First-principles data

PBE+D3(BJ) run on TaWSe4 in C2/m, monoclinic, (100) biaxial strain, ε = +3% finished: distance from W to its farthest first-shell neighbor = 2.571 Å, lattice strain perpendicular to the (100) planes = -0.915 %
PBE+D3(BJ) run on WMo2S6 in Cm, monoclinic, -0.75% uniaxial strain parallel to [010] finished: distance from W to its farthest first-shell neighbor = 2.402 Å, mean lateral strain ε_lat = 0.161 %
rev-vdW-DF2 run on W3O5Se4 in Amm2, orthorhombic, under 2 GPa finished: distance from W to its farthest first-shell neighbor = 1.938 Å, volumetric change = -5.527 %
PBEsol run on W3MoGeSi7 in Imm2, orthorhombic, (001) biaxial strain, ε = +2.4% finished: distance from W to its farthest first-shell neighbor = 2.693 Å, lattice strain perpendicular to the (001) planes = -0.794 %
r²SCAN run on WGeSi in Cmcm, orthorhombic finished: distance from W to its farthest first-shell neighbor = 2.717 Å
PBEsol run on W6Mo in Fmmm finished: distance from W to its farthest first-shell neighbor = 2.736 Å
PBE+D3(BJ) run on W2Mo2S7Se in Pm, monoclinic, -1% uniaxial strain parallel to [010] finished: distance from W to its farthest first-shell neighbor = 2.524 Å, mean lateral strain ε_lat = 0.172 %
PBE run on WMo2 in Fmmm, orthorhombic, -1% uniaxial strain parallel to [010] finished: distance from W to its farthest first-shell neighbor = 2.757 Å, mean lateral strain ε_lat = 0.320 %
r2SCAN+rVV10 run on WPtS4 in P2/m, monoclinic, under 1.5 GPa finished: distance from W to its farthest first-shell neighbor = 2.422 Å, volumetric change = -3.525 %
PBEsol run on WMo6 in Fmmm, orthorhombic, (010) biaxial strain, ε = -3% finished: distance from W to its farthest first-shell neighbor = 2.737 Å, lattice strain perpendicular to the (010) planes = 2.697 %
PBEsol run on WMoP2As2 in Cm, monoclinic, -1% uniaxial strain parallel to [001] finished: distance from W to its farthest first-shell neighbor = 2.581 Å, mean lateral strain ε_lat = 0.261 %
r²SCAN run on W3Re in Immm, orthorhombic finished: distance from W to its farthest first-shell neighbor = 2.747 Å
r²SCAN run on W2Mo in Fmmm, orthorhombic, -0.75% uniaxial strain parallel to [010] finished: distance from W to its farthest first-shell neighbor = 2.754 Å, mean lateral strain ε_lat = 0.209 %
r²SCAN run on NbW2Mo3 in C2/m, monoclinic, (010) biaxial strain, ε = +0.8% finished: distance from W to its farthest first-shell neighbor = 2.779 Å, lattice strain perpendicular to the (010) planes = -0.776 %
PBEsol run on V2W2CN3 in Pmm2, orthorhombic, (001) biaxial strain, ε = +1% finished: distance from W to its farthest first-shell neighbor = 2.167 Å, lattice strain perpendicular to the (001) planes = -0.552 %
PBEsol run on WP2 in C2/m, +1% biaxial strain in the (010) plane finished: distance from W to its farthest first-shell neighbor = 3.132 Å, lattice strain perpendicular to the (010) planes = -0.583 %